crystal; space group; method; theoretical electronic band gap [eV]
Cs2KInBi2; Ibam, no. 72; HSE06 hybrid DFT; 0.83